| Formula | Symmetry | System | Functional | Remark | Result |
|---|---|---|---|---|---|
| adsorbed PF₃ on alpha-cristobalite SiO₂(101), 4.9 single SiOH/nm² | - | not dissociated, surface concentration 0.61E14 cm-2 | r2SCAN+rVV10 | - | sum of the net atomic Bader charges over the adsorbate -0.01 e; adsorption-induced vacuum level shift -0.16 eV |
| tetragonal TiAl (titanium monoaluminide) | P4/mmm, no. 123 | point defect Nᵢ, at 1 bar N₂, assuming no compound formation | RPBE on rescaled r2SCAN geometries | not checked against measurements; run without spin, though r2SCAN would give the crystal moments; beyond the dilute limit, so only a formal value | log10 of the equilibrium concentration of dissolved N in atoms per host atom at 100 °C 17.8; log10 of the equilibrium concentration of dissolved N in atoms per host atom at 400 °C 7.8; log10 of the equilibrium concentration of dissolved N in atoms per host atom at 800 °C 3.1 |
| C14 MoBe2 | P63/mmc | r2SCAN structure | HSE06 | - | ballistic-limit conductance per cross-sectional area, current crossing the (0001) plane 0.539 ×10¹⁵ S/m²; ballistic-limit conductance per cross-sectional area, current crossing the (101̄0) plane 0.403 ×10¹⁵ S/m²; ballistic-limit conductance per cross-sectional area, current crossing the (112̄0) plane 0.415 ×10¹⁵ S/m²; ballistic-limit conductance per cross-sectional area, current crossing the (101̄1) plane 0.443 ×10¹⁵ S/m² |
| Co(CO)(NO)(OH₂)(g) dissociating to Co(CO)(NO)(g) and H₂O(g) | - | - | CCSD(T)//ωB97X-D3(BJ) | not checked against measurements; some of this molecule's thresholds have a large triples correction | bond dissociation energy D_0 0.96 eV |
| gaseous NbI2 | - | name: niobium diiodide | ωB97X-D3(BJ) | - | zero-point energy EZP 0.030 eV |
| gaseous WClBr2 | - | name: dibromochlorotungsten | ωB97M-V without VV10//ωB97X-D3(BJ) | not checked against measurements | mean electronic polarisability at zero frequency 14.7 Å3 |
| hydroxylated monoclinic HfO2(-111), with 2.3 terminal OH and 2.3 bridging OH per nm² | - | surface Hf atom (bonded to 6 O, and to C of the adsorbate; 1.5 Å below the adsorbate-free surface's top heavy atom; one of 2 alike) beside intact adsorbed MgCp2, coverage 0.76 per nm² | PBEsol ΔSCF on r2SCAN+rVV10 geometries | its lab check passed, but had no case like this; partly dissociated, with a bond stretched by over 18%; its calibration, in a metal, may not carry over; less sure for a transition metal in a compound | Hf 4f7/2 XPS peak position on a binding-energy scale zeroed at the adsorbate-free surface's vacuum level and calibrated with one measured line 20.99 eV |
| Ru_4 on clean TiN(100) | - | lowest-energy isomer identified, without surface reaction | RPBE | the same calculation in r2SCAN+rVV10 missed its lab check | per-atom dissociation energy of the supported cluster into isolated adatoms 0.86 eV; ΔE for detaching one adatom to infinite separation on the surface 1.32 eV; per-atom energy with the bulk metal as zero 1.97 eV; cohesive energy per atom of the adsorbed cluster, including its bonding to the surface, vs. free atoms (positive = bound) 4.00 eV; dissociation energy into adsorbed 2-atom and 2-atom clusters 1.57 eV |